Computed values

r2SCAN+rVV10 gives the reaction C(CH3)3* → H* + CH2C(CH3)2(g) (β-hydride elimination; the group's β H atom goes to a surface P atom that is bonded to its site) at the two atoms of one dimer (In-C(CH3)3 and bare P) on otherwise clean InP(001)-2×4 with mixed dimers (2.77 nm² cell) (remark: not checked against measurements) an energy barrier of 1.16 eV and a reverse barrier from the adsorbed products of 1.31 eV.
rev-vdW-DF2//r2SCAN+rVV10 gives the etch step F2(g) → F (on a further Ge and a further Si) + F (on the site's own Si), with the surface's Ge-Si parted (the first reaction of F2 near the Si-Ge dimer bond of (*Ge)2(*GeF)SiF) on Si0.5Ge0.5(100)-(2×1), with one F on each dimer atom (near the site: one Ge atom starts bonded to F at 1.74, Si at 2.40, Si at 2.41, Si at 2.46 Å, 1.22 nm² cell) (remark: r2SCAN+rVV10 missed its lab check on barriers; another bond may react more easily; one random arrangement of the alloy; the saddle may be that of another motion) an Ea from the adsorbed state of 0.04 eV, a transition-state energy vs. reactants at infinite separation of -0.09 eV, an energy barrier for the back reaction of 6.59 eV and a highest overall barrier between any state and a later state on the energy profile of 0.04 eV.
RPBE//r2SCAN+rVV10 predicts that the ligand transfer F* + SiBr(CH3)3 → Br* + SiF(CH3)3, which hands Br to a top Si atom (originally bonded to 3 O and 1 F) on F-covered α-cristobalite SiO₂(101), 4.9 F per nm² (1.63 nm² supercell) (remark: r2SCAN+rVV10 missed its lab check on barriers) has an Ea from the adsorbed state of 2.08 eV, a transition-state energy vs. reactants at infinite separation of 2.34 eV, a reverse barrier from the adsorbed products of 1.91 eV and an effective barrier including desorption, defined as the largest rise from any state to a later state of 2.34 eV.
rev-vdW-DF2 on r2SCAN+rVV10 geometries predicts that the reaction Ga-O + CH3OH → Ga-OCH3 + H-O of one molecule with one Ga-O bond in vitreous InGaZnO₄ (for cleavage of one 1.84 Å bond chosen for its low final-state energy, with attack on Ga bound to 4 O and the leaving O bridging 2 Ga and 1 Zn at 111° and 123° to the cleaved bond) (remark: barely checked against measurements; a learned potential made the glass; other bonds change too; probably about 0.2 eV too low, to judge by coupled cluster on molecules; the search is unsure in glasses with a metal; includes the molecule's move from another atom, where it may react more easily) has a reaction barrier measured from the molecule's most stable state beside the bond of 0.72 eV.
r2SCAN+rVV10 gives the ligand transfer O* + SiF4 → O-SiF3* + F*, which hands F to a top Sn atom (originally bonded to 5 O) on pristine rutile SnO₂(110) (1.29 nm² supercell) (remark: not checked against measurements; sensitive to the slab's thickness) an Ea from the adsorbed state of 0.01 eV, a transition-state energy vs. reactants at infinite separation of -0.97 eV, an energy barrier for the back reaction of 0.90 eV and a highest overall barrier between any state and a later state on the energy profile of 0.01 eV.
ωB97M-V//r2SCAN+rVV10 with a CCSD(T) cluster correction predicts that the reaction SiH4(g) + Cl* → SiH3* + HCl(g) (exchange with a surface group; the two bonds swap partners) at a surface Ge atom on Cl-covered Ge(110) (1.36 nm² cell) (remark: not checked against measurements; includes the strain of a crowded layer) has an Ea from the adsorbed state of 2.81 eV, a saddle-point energy relative to the separated reactants of 2.61 eV and an energetic span of the reaction path, desorption included (largest rise from any state to a later one) of 2.81 eV.
RPBE//r2SCAN+rVV10 gives the reaction Cl(g) + H* → HCl(g) (abstraction by a radical) at a surface Si atom on H:Si(111) surface (cell area 1.15 nm²) (remark: r2SCAN+rVV10 missed its lab check on barriers; a lower path may exist; a state is metallic, and so sensitive to the k-mesh; other bonds change too; the surface has already gained unpaired spins) an activation energy Ea measured from the adsorbed state of 0.59 eV.
HSE06-D3(BJ)//r2SCAN+rVV10 predicts that the ligand transfer F* + In(CH3)3 → CH3* + InF(CH3)2, which hands CH3 to a top Al atom (originally bonded to 5 F) on α-AlF3(01-12) at its fivefold site (1.92 nm² cell) (remark: r2SCAN+rVV10 missed its lab check on barriers; a lower path may exist) has an Ea from the adsorbed state of 0.55 eV, a transition-state energy vs. reactants at infinite separation of -1.19 eV, a reverse barrier from the adsorbed products of -0.01 eV and an effective barrier including desorption, defined as the largest rise from any state to a later state of 3.27 eV.
RPBE//r2SCAN+rVV10 predicts that the etch step CCl4(g) → CCl3 (near the surface, with no covalent bond to it) + Cl (on 1 Ti), with the surface's Ti-O and Ti-O parted, where the CCl3 is held as a cation (CCl4 breaking its C-Cl bond) on clean (001) surface of anatase TiO₂ (1.28 nm² supercell) (remark: not checked against measurements; the saddle may be that of another motion; the surface is metastable, as it has a lower form) has an Ea from the adsorbed state of 0.58 eV, a transition-state energy vs. reactants at infinite separation of 0.82 eV, an energy barrier for the back reaction of 0.27 eV and a highest overall barrier between any state and a later state on the energy profile of 0.82 eV.
rev-vdW-DF2//r2SCAN+rVV10 predicts that the reaction B(C2H5)3(g) → B(C2H5)2* + C2H5* (dissociative adsorption; B(C2H5)2 goes to the N atom and C2H5 to the Ga atom) at two top atoms that face each other across a trough (bare Ga and bare N) on clean (101̄0)-oriented GaN surface (1.32 nm² supercell) (remark: r2SCAN+rVV10 missed its lab check on barriers) has an Ea from the adsorbed state of 0.58 eV, a saddle-point energy relative to the separated reactants of -0.84 eV, an activation energy for the back reaction of 0.78 eV and an energetic span δE, max(Ej − Ei) with state j after state i of 0.58 eV.
HSE06-D3(BJ)//r2SCAN+rVV10 predicts that the etch step NF3(g) → F (on 2 Zr) + NF2 (near the surface, with no covalent bond to it) (NF3 breaking its N-F bond) on ZrO₂(001) (monoclinic phase, bare surface) (1.07 nm² supercell) (remark: not checked against measurements; the surface is metastable, as it has a lower form) has an Ea from the adsorbed state of 0.51 eV, a transition-state energy vs. reactants at infinite separation of 0.28 eV, an energy barrier for the back reaction of 1.28 eV and a highest overall barrier between any state and a later state on the energy profile of 0.51 eV.
rev-vdW-DF2//r2SCAN+rVV10 gives the etch step COF2(g) → COF (on 1 Si) + F (on 1 Si) (COF2 breaking its C-F bond) on clean 2×2 adatom–rest-atom reconstructed Si(111) (1.54 nm² supercell) (remark: not checked against measurements; a barrierless path may exist; a higher saddle may lie on the way; other bonds change too; the path starts from an adduct; the saddle covers only a later part of the step) an energy barrier from the start of the reaction path of 0.84 eV and a transition-state energy vs. reactants at infinite separation of -0.60 eV.
rev-vdW-DF2 on r2SCAN+rVV10 geometries predicts that the reaction Si-N + HCl → Si-Cl + H-N of one molecule with one Si-N bond in vitreous Hf₂Si₂O₅N₂ (for a single 1.7 Å bond selected for its low transition-state energy, attacked Si coordinated by 3 O and 1 N, leaving N by 2 Si and 2 Hf at 88°, 121° and 142° to that bond) (remark: barely checked against measurements; a learned potential made the glass; probably about 0.2 eV too low, to judge by coupled cluster on molecules; the search is unsure in glasses with a metal; the highest of 2 saddles; includes the molecule's move from another atom, where it may react more easily; the attacked bond doesn't fully break) has a reaction barrier measured from the molecule's most stable state beside the bond of 0.52 eV.
HSE06-D3(BJ)//r2SCAN+rVV10 gives the reaction NH3(g) + H* → NH2* + H2(g) (exchange with a surface group; the molecule's H atom bonds to the surface group's H atom, and the rest of the molecule stays on the surface) at a surface In atom on otherwise bare InN(112̄0) (1.40 nm² supercell) (remark: not checked against measurements; a higher saddle may lie on the way; a lower path may exist; the barrier may be largely the molecule's release from another site; the saddle covers only a later part of the step) an Ea from the adsorbed state of 1.78 eV, a saddle-point energy relative to the separated reactants of 0.11 eV and an energetic span of the reaction path, desorption included (largest rise from any state to a later one) of 1.87 eV.
rev-vdW-DF2//r2SCAN+rVV10 gives the reaction O-H* + Cu(hfac)2 → O-Cu(hfac)* + Hhfac (first ligand exchange) on hydroxylated m-HfO₂(1̄11) (2.3 terminal OH nm⁻², 2.3 bridging OH nm⁻²) (1.31 nm² supercell) (remark: r2SCAN+rVV10 missed its lab check on barriers; a higher saddle may lie on the way; a lower path may exist) an Ea from the adsorbed state of 0.97 eV, a saddle-point energy relative to the separated reactants of -0.89 eV, a backward barrier from an intermediate of 0.40 eV and an energetic span of the reaction path, desorption included (largest rise from any state to a later one) of 1.79 eV.
HSE06-D3(BJ)//r2SCAN+rVV10 predicts that the etch step (*NH)2(*O)Si(OH) + HF(g) + HF(g) → (*NH)2(*O)SiF + HF(g) + H2O(g) (HF replacing OH, with a second HF as the proton's relay) on amorphous Si₂N₂O surface bearing 1.7 NH₂ groups, 3.4 OH groups and 3.4 NH groups per square nanometer (cleavage of the 1.62 Å bond of the Si initially coordinated by O at 1.62 and 1.66 Å and N at 1.70 and 1.73 Å, cell area 1.18 nm²) (remark: r2SCAN+rVV10 missed its lab check on barriers; a higher saddle may lie on the way; its edge-sharing tetrahedra may be unusually reactive; one patch of a glass that a learned potential made; one site of one small amorphous model; the saddle covers only a later part of the step; the surface is metastable, as it has a lower form) has an Ea (from the adsorbed state) of 1.58 eV and a relative TS energy (separated reactants = 0) of -0.01 eV.
HSE06-D3(BJ)//r2SCAN+rVV10 predicts that the etch step (*N)2SiF2 + HF(g) + H2O(g) → (*N)SiF3 + *NH + H2O(g) (HF breaking the Si-N back bond, with H2O as the proton's relay; once the site has reacted with 1 HF; the site also has a dative bond to *NH2) on β-Si₃N₄(0001) terminated with 6.0 NH₂/nm² and 6.0 NH/nm² (1.50 nm² supercell) (remark: r2SCAN+rVV10 missed its lab check on barriers; a higher saddle may lie on the way; a lower path may exist) has an Ea from the adsorbed state of 1.30 eV, a transition-state energy vs. reactants at infinite separation of 0.04 eV and a reverse barrier from the adsorbed products of 0.98 eV.
RPBE//r2SCAN+rVV10 predicts that the ligand transfer F* + Hhfac → hfac* + HF, which hands hfac to a top Sn atom (originally bonded to 6 F) on SnF₄ surface with (001) orientation (1.65 nm² supercell) (remark: r2SCAN+rVV10 missed its lab check on barriers; a higher saddle may lie on the way) has an Ea from the adsorbed state of 0.90 eV, a transition-state energy vs. reactants at infinite separation of 1.17 eV and a reverse barrier from the adsorbed products of -0.01 eV.
rev-vdW-DF2//r2SCAN+rVV10 predicts that the ligand transfer F* + TaCl5 → Cl* + TaFCl4, which hands Cl to a top Al atom (originally bonded to 3 O and 3 F) on (0001) surface of fluorinated α-Al₂O₃, 15.3 F atoms/nm² (1.37 nm² supercell) (remark: r2SCAN+rVV10 missed its lab check on barriers; a lower path may exist; a surface atom is also pulled from its site) has an Ea from the adsorbed state of 2.10 eV, a transition-state energy vs. reactants at infinite separation of 1.82 eV and a backward barrier from an intermediate of 0.31 eV.
r2SCAN on r2SCAN+rVV10 geometries gives the reaction Ti-O + H2 → Ti-H + H-O of one molecule with one Ti-O bond in vitreous SrTiO₃ (one typical site, d(Ti–O) = 1.99 Å, ∠Ti–O–X = 86°, 97° and 101° to this bond, attacked Ti coordination 5 O, leaving O coordination 2 Ti + 2 Sr) (remark: barely checked against measurements; a learned potential made the glass; other bonds change too; probably about 0.2 eV too low, to judge by coupled cluster on molecules; the search is unsure in glasses with a metal; reducing the cations instead may be far more favourable; includes the molecule's move from another atom, where it may react more easily) a reaction barrier measured from the molecule's most stable state beside the bond of 1.25 eV.
HSE06-D3(BJ)//r2SCAN+rVV10 predicts that the reaction O-InMe(dmp)* + H2O → O-In(OH)(dmp)* + CH4 (co-reactant's ligand exchange; following O-H* + InMe2(dmp) → O-InMe(dmp)* + CH4; the grafted In is bonded to two OH of the surface; dmp = 3-dimethylaminopropyl) on hydroxylated β-Ga2O3(010), with 5.8 terminal OH and 5.8 bridging OH per nm² (1.37 nm² cell) (remark: r2SCAN+rVV10 missed its lab check on barriers; a higher saddle may lie on the way; the barrier may be largely the molecule's release from another site) has an Ea from the adsorbed state of 1.49 eV, a saddle-point energy relative to the separated reactants of 0.74 eV and a reverse barrier from the adsorbed products of 1.61 eV.
r2SCAN+rVV10 predicts that the etch step (*C)3Si• + IF5(g) → (*C)3SiF + IF4(g) (the dangling bond taking F from IF5) on 4H-SiC(0001), with one H on each top Si atom (0.98 nm² cell) (remark: this method missed its lab check on barriers; no saddle was found; on the hexagonally stacked one of this polytype's two terraces; semilocal DFT tends to lower or remove radicals' barriers) has an activation energy Ea referenced to the path's starting point of 0.00 eV and an overall reaction barrier, taken as the greatest climb from any state to a later one on the energy profile including desorption of 0.32 eV.
r2SCAN+rVV10 gives the reaction AsH3(g) + Cl* → AsH2* + HCl(g) (exchange with a surface group; the molecule's H atom bonds to the surface group's Cl atom, and the rest of the molecule stays on the surface) at a surface In atom on otherwise clean InSb(110) (a neighbouring Sb bears H, 1.80 nm² cell) (remark: not checked against measurements; a higher saddle may lie on the way; the barrier may be largely the molecule's release from another site) an Ea from the adsorbed state of 1.90 eV, a saddle-point energy relative to the separated reactants of 1.22 eV and a reverse barrier from the adsorbed products of 0.89 eV.
HSE06-D3(BJ)//r2SCAN+rVV10 gives the reaction H* + H* → H2(g) (recombinative desorption) at two bonded surface atoms (Ga-H and Bi-H) on otherwise bare GaAs(110) (1.35 nm² supercell) (remark: r2SCAN+rVV10 missed its lab check on barriers) an energy barrier of 0.75 eV and a reverse barrier from the adsorbed products of 1.28 eV.
HSE06-D3(BJ)//r2SCAN+rVV10 predicts that the ligand transfer F* + Sn(CH3)4 → CH3* + SnF(CH3)3, which hands CH3 to a top Hf atom (originally bonded to 6 F) on HfF₄ surface with (100) orientation (1.52 nm² supercell) (remark: r2SCAN+rVV10 missed its lab check on barriers) has an Ea from the adsorbed state of 0.59 eV, a transition-state energy vs. reactants at infinite separation of 0.07 eV and a reverse barrier from the adsorbed products of 0.65 eV.
RPBE//r2SCAN+rVV10 predicts that the ligand transfer O* + Hacac → O-H* + acac*, which hands acac to a top Sc atom (originally bonded to 5 O) on bare bixbyite Sc2O3(111) (1.67 nm² cell) (remark: not checked against measurements; a lower path may exist) has an Ea from the adsorbed state of 0.10 eV, a transition-state energy vs. reactants at infinite separation of 0.19 eV, an energy barrier for the back reaction of 0.63 eV and a highest overall barrier between any state and a later state on the energy profile of 0.19 eV.
PBE0-D3(BJ) on r2SCAN+rVV10 geometries gives the reaction Si-O + CH3OH → Si-OCH3 + H-O of one molecule with one Si-O bond in organosilicate glass (SiCOH) with one methyl group to three Si (modelled as Si30C10O55H30) (at the bond with the lowest transition state found) (remark: barely checked against measurements; the glass is a bond-switching model; probably about 0.2 eV too low, to judge by coupled cluster on molecules) a reaction barrier measured from the molecule's most stable state beside the bond of 0.91 eV.
r2SCAN+rVV10 predicts that the reaction O-AlEt2* + H2O → O-AlEt(OH)* + C2H6 (co-reactant's ligand exchange; following O-H* + AlEt3 → O-AlEt2* + C2H6; the grafted Al is bonded to one O and one OH of the surface) on non-crystalline Ta₂O₅ with 4.7 surface OH per nm² (1.27 nm² supercell) (remark: this method missed its lab check on barriers; a lower path may exist; one patch of a glass that a learned potential made) has an Ea from the adsorbed state of 0.97 eV, a saddle-point energy relative to the separated reactants of 0.05 eV and a reverse barrier from the adsorbed products of 1.93 eV.
rev-vdW-DF2//r2SCAN+rVV10 predicts that the reaction NH3(g) + Cl* → NH2* + HCl(g) (exchange with a surface group; the molecule's H atom bonds to the surface group's Cl atom, and the rest of the molecule stays on the surface) at a surface Al atom on otherwise clean AlN(10-10) (a neighbouring N bears H, 1.23 nm² cell) (remark: not checked against measurements; a higher saddle may lie on the way; the barrier may be largely the molecule's release from another site) has an activation energy Ea measured from the adsorbed state of 2.85 eV, a relative energy of the TS (separated reactants = 0) of 0.78 eV, a reverse barrier from the adsorbed products of 0.23 eV and an overall barrier for reaction and desorption, taken as the largest uphill energy difference from any earlier to any later state of 3.37 eV.
RPBE//r2SCAN+rVV10 gives the reaction Ti(NMe2)3* → Ti(NMe2)2* + NMe2* (further dissociation; following Ti(NMe2)4 → Ti(NMe2)3* + NMe2*; the grafted Ti is bonded to three Cu of the surface) on pristine Cu(111) surface (0.88 nm² supercell) (remark: not checked against measurements; a structure isn't fully relaxed; the saddle may be that of another motion) an energy barrier of 2.07 eV and an activation energy for the back reaction of 0.05 eV.
HSE06-D3(BJ)//r2SCAN+rVV10 gives the reaction AsH2C(CH3)3(g) → AsHC(CH3)3* + H* (dissociative adsorption; AsHC(CH3)3 goes to the Ge atom and H to the Sn atom) at the two atoms of one dimer (bare Ge and bare Sn) on bare Ge(001)-2×1 surface (2.56 nm² supercell) (remark: r2SCAN+rVV10 missed its lab check on barriers) an Ea from the adsorbed state of 1.07 eV, a saddle-point energy relative to the separated reactants of -0.50 eV and an activation energy for the back reaction of 1.12 eV.
r2SCAN+rVV10 gives the ligand transfer F* + CCl4 → Cl* + CFCl3, which hands Cl to a top Al atom (originally bonded to 4 F and 2 O) on amorphous form of AlOF (1.39 nm² supercell) (remark: this method missed its lab check on barriers; a higher saddle may lie on the way; one site of one small amorphous model; the starting site has a lower form) an Ea from the adsorbed state of 1.11 eV, a transition-state energy vs. reactants at infinite separation of 0.55 eV and a backward barrier from an intermediate of 0.12 eV.